Computed values

Crystal; Symmetry; Theory; Result
Sc6InSn; P4/mmm; r2SCAN; net spin moment (with spin-orbit coupling) 4.53 μB per formula unit
TaK3Te2S2; Fmm2, #42; HSE06; "calculated least direct gap 2.37 eV; calculated band gap with spin-orbit coupling 2.29 eV; calculated least direct gap with spin-orbit coupling 2.29 eV"
Al9HfY2; P4/mmm, #123; r2SCAN; "unscreened plasma energy of free electrons 5.37 eV; least unscreened plasma energy over polarisations 5.25 eV; lowest plasmon 15.47 eV; sunlight absorbed by an opaque piece 39 %; daylight through a 10 nm film 17 %; width of hyperbolic range 0.00 eV"
ErPaV2O8; I-4; r2SCAN; "effective density of valence states at 300 K 1.1e+20 per cm³; distance to the next valence band of its spin 0.23 eV; distance to the valence top of the other spin 2.55 eV"
VSbS3; Pnma, #62; r2SCAN+rVV10; "mean Bader charge (V) 1.50 e; mean Bader charge (Sb) 1.28 e; mean Bader charge (S) -0.93 e"
C4H14N2O6P2Zn2; P21/c, #14; r2SCAN+rVV10; "elastic constant (C44) 12.0 GPa; elastic constant (C55) 21.4 GPa; elastic constant (C66) 3.4 GPa; elastic constant (C15) 7.8 GPa; elastic constant (C25) 9.6 GPa; elastic constant (C35) 2.0 GPa"
SiCH2Cl3; P21/c, #14; r2SCAN+rVV10; "energy above hull 8 meV/atom; cohesive energy 3.93 eV/atom; density 1.88 g/cm³"
ordered Hg0.5Cd0.5Te; Pnma, #62; r2SCAN+rVV10; density 5.89 g/cm³